At the r2SCAN level, Sn₂PbSi (#156) (under 3 GPa) shows a volumetric strain of -5.696 %.